compound	space group	case	method	remark	result
rhombohedral Ta5Al2C3	R-3m, No. 166	-	PET-OMat-S (machine-learned potential)	-	elastic stiffness coefficient c44 149.9 GPa; VRH Poisson's ratio 0.247
rhombohedral LuBiAl2O6	R3, No. 146	-	LDA	doubtful: it includes the strain energy of another functional's geometry	enthalpy of formation -2.99 eV/atom
BiSbSeTe2	-	2D sheet	revTPSS	doubtful	electron affinity 4.81 eV
(11-20) trigonal HfTiTaN3 surface	P3m1, No. 156	slab thickness = 4.6 Å	PBE	doubtful: it includes the strain energy of another functional's geometry	surface energy σ 2.60 J m⁻²